DFT results

* cubic GaY<sub>3</sub>N [No. 221], neutral Ga vacancy (VGa), 40-atom cell, from the pure elements: HSE06 (remark: doubtful: it includes the strain energy of another functional's geometry) formation energy 4.56 eV
* TaO2F [Imma], neutral Ta vacancy, 32-atom cell, from the pure elements: MS-B86bl (remark: doubtful: it includes the strain energy of another functional's geometry) formation energy 14.85 eV
* Sc3Pt2Zn9 [C2/m], neutral Sc vacancy (next to 4 Pt and 12 Zn), 28-atom cell, from the pure elements: PBEsol formation energy 2.62 eV
* trigonal Al<sub>2</sub>Zr<sub>8</sub>C<sub>3</sub>N<sub>3</sub> [No. 164], neutral C-on-N antisite (CN) (site 1 of 2), 48-atom cell, from the pure elements: HSE06 (remark: doubtful: it includes the strain energy of another functional's geometry) formation energy 1.29 eV
* tetragonal InPt<sub>3</sub>La<sub>2</sub>Ge<sub>4</sub> [No. 115], neutral Ge vacancy (VGe) (site 3 of 3), 30-atom cell, from the pure elements: SG4 (remark: doubtful: it includes the strain energy of another functional's geometry) formation energy 1.57 eV
* monoclinic Zn<sub>3</sub>Cd<sub>2</sub>STe<sub>4</sub> [No. 8], neutral interstitial H atom (H<sub>i</sub>), 40-atom cell, from the pure elements: PBEsol formation energy 0.80 eV
* tetragonal SnGe<sub>7</sub> [No. 115], neutral Sn-on-Ge antisite (SnGe) (site 1 of 4), 32-atom cell, Sn-rich: PBEsol formation energy 0.17 eV
* monoclinic ZnCd<sub>3</sub>Mg<sub>2</sub>Se<sub>6</sub> [No. 8], neutral Mg vacancy (VMg) (site 2 of 2), 36-atom cell, from the pure elements: PET-OMat-S (machine-learned potential) formation energy 4.32 eV
* rhombohedral Nb<sub>5</sub>C<sub>4</sub>N [No. 166], neutral N-on-C antisite (NC) (site 2 of 2), 40-atom cell, from the pure elements: HSE06 (remark: doubtful: it includes the strain energy of another functional's geometry) formation energy -0.87 eV
* Zr<sub>2</sub>Se<sub>3</sub>Te, neutral Te vacancy (VTe) in a sheet, 36-atom cell, from the pure elements: HSE06 (remark: doubtful: it includes the strain energy of another functional's geometry) formation energy 2.36 eV
* tetragonal Ag<sub>3</sub>CrS<sub>4</sub> [No. 121], neutral Ag vacancy (VAg) (site 1 of 2), 32-atom cell, from the pure elements: HSE06 (remark: doubtful: it includes the strain energy of another functional's geometry) formation energy 1.30 eV
* orthorhombic Al<sub>9</sub>WNbTa [No. 42], neutral W-on-Al antisite (WAl) (next to 8 Al, 2 Nb and 2 Ta), 36-atom cell, from the pure elements: r2SCAN formation energy 1.85 eV
* cubic LuF<sub>3</sub> [No. 221], neutral interstitial Li atom (Li<sub>i</sub>), 32-atom cell, Lu-rich: TM (remark: doubtful: it includes the strain energy of another functional's geometry) formation energy 0.65 eV
* monoclinic Ga<sub>7</sub>As<sub>4</sub>Sb<sub>3</sub> [No. 8], neutral Ga vacancy (VGa) (site 3 of 7), 28-atom cell, from the pure elements: HSE06 (remark: doubtful: it includes the strain energy of another functional's geometry) formation energy 3.38 eV
* tetragonal ZnMgS<sub>2</sub> [No. 122], neutral Mg-on-Zn antisite (MgZn), 32-atom cell, from the pure elements: SCAN (remark: doubtful: it includes the strain energy of another functional's geometry) formation energy -1.43 eV
* orthorhombic PtCoRuV [No. 47], neutral Pt vacancy (Vac<sub>Pt</sub>), 32-atom cell, from the pure elements: PBEsol formation energy 3.53 eV